Computed values

| Compound | Symmetry | Method | Result | expt. |
|---|---|---|---|---|
| LuSAt | No. 59 | r²SCAN+rVV10 shifted to the HSE06 gap | RI (long-wavelength limit) 2.30; clamped-ion dielectric permittivity ε(∞) 5.29; real refractive index (589 nm) 2.44; optical birefringence (λ → ∞) 0.147; birefringence at a wavelength of 589 nm 0.186; Abbe number Vd 12 | - |
| Hg3GeS2F6 | C2/m | r²SCAN shifted to the HSE06 gap | RI (long-wavelength limit) 1.98; clamped-ion dielectric permittivity ε(∞) 3.92; real refractive index (589 nm) 2.04; optical birefringence (λ → ∞) 0.246; birefringence at a wavelength of 589 nm 0.279; Abbe number Vd 22 | - |
| YbInBr₃ | No. 63 | r²SCAN+rVV10 shifted to the HSE06 gap | RI (long-wavelength limit) 2.06; clamped-ion dielectric permittivity ε(∞) 4.26; real refractive index (589 nm) 2.21; optical birefringence (λ → ∞) 0.036; birefringence at a wavelength of 589 nm 0.069; photon energy at which the direct absorption coefficient reaches 1 μm⁻¹ 2.40 eV | - |
| Na₂S₂O₆·2H₂O | No. 62 | r²SCAN shifted to the HSE06 gap | RI (long-wavelength limit) 1.55; clamped-ion dielectric permittivity ε(∞) 2.42; real refractive index (589 nm) 1.57; optical birefringence (λ → ∞) 0.019; birefringence at a wavelength of 589 nm 0.019; Abbe number Vd 59 | refractive index 1.4953 (single listed value) |